La2OSe2 [Ibam, No. 72] / DFT-r2SCAN / heat of formation: -2.87 eV per atom
Li5CuO4 [C2/m, No. 12], -0.5% biaxial strain in the (100) plane / PBEsol+U / V/N: 9.5 Å³ per atom